When a (101) slab of SrMgZn [P4/nmm] (7.9 Å film) is calculated with HSE06 (remark: doubtful: it includes the strain energy of another functional's geometry), the surface energy σ is 0.7 J/m2.
When the (11-20) surface of YInSn [P3m1] (9.1 Å film) is calculated with r²SCAN, the surface energy σ is 0.6 J/m2.
We ran MACE-MPA-0 (machine-learned potential) on a (11$\bar{2}$0) slab of CaPtAs [P$\bar{6}$m2] (8.4 Å film) and found that its surface energy σ is 0.9 J/m2.
When a (11$\bar{2}$0) slab of SrMgPd$_2$ [R$\bar{3}$m] (9.0 Å film) is calculated with HSE06 (remark: doubtful: it includes the strain energy of another functional's geometry), the surface energy σ is 0.8 J/m2.
When a (010) slab of LuMoO$_4$Cl [P$\bar{1}$] (11.9 Å film) is calculated with HSE06, the surface energy σ is 0.4 J/m2.
When a (11$\bar{2}$0) slab of CuSnSb [P3m1] (4.0 Å film) is calculated with LDA (remark: doubtful: it includes the strain energy of another functional's geometry), the surface energy σ is 0.7 J/m2.
We ran r²SCAN on a (100) slab of MnFe$_3$Co$_2$ [Cmmm] (7.9 Å film) and found that its surface energy σ is 2.4 J/m2.
We ran PET-MAD-S 1.6 (machine-learned potential) on a (001) slab of Sc$_8$Ta [I4/mmm] (6.7 Å film) and found that its surface energy σ is 1.3 J/m2.
When a (100) slab of MgZrRh [P4/nmm] (13.0 Å film) is calculated with LDA (remark: doubtful: it includes the strain energy of another functional's geometry), the surface energy σ is 2.2 J/m2.
When a (010) slab of TaNbMoP$_3$ [Cm] (9.8 Å film) is calculated with HSE06 (remark: doubtful: it includes the strain energy of another functional's geometry), the surface energy σ is 2.7 J/m2.
We ran MACE-MPA-0 (machine-learned potential) on a (001) slab of CaZnSn [Pnma] (11.9 Å film) and found that its surface energy σ is 0.8 J/m2.
When the (11-20) surface of Ta3Cu2Al3 [P3m1] (10.9 Å film) is calculated with r2SCAN+SOC (remark: doubtful: it includes the strain energy of another functional's geometry), the surface energy σ is 1.8 J/m2.